Calculated properties

| crystal | space group | case | functional | result |
|---|---|---|---|---|
| Ba₅PdInPb | Fmmm | - | r²SCAN | calculated density 5.57 g/cm³; ΔE vs. competing phases 32 meV per atom; cohesive energy Ec 3.00 eV atom⁻¹; electronic density of states at the Fermi level N(EF) 0.68 per eV per atom |
| BiPdSe | P213 | - | r²SCAN | atomic volume 22.9 A^3/atom |
| Eu₄PdPt₃ | Pmm2 | - | r²SCAN | total magnetic moment per atom 3.45 Bohr magnetons per atom |
| VAsO₄ | I4₁md | - | r2SCAN+rVV10 | calculated energy gap 0.00 eV |
| AgCoTiS₄ | Imma | - | r²SCAN | enthalpy of formation -0.80 eV atom⁻¹ |
| carbon tet | I4̄2m | - | PBE+D3 | E_latt 42.8 kJ/mol |
| Ag₂FeNbO₆ | R3 | - | GGA-PBE | calculated density 6.04 g/cm³; ΔE vs. competing phases 35 meV per atom; cohesive energy Ec 4.87 eV atom⁻¹ |
| KPdF3 | Pm-3m | transition: Néel | r2SCAN linear response, Monte Carlo | T_N (linear response) 818 K |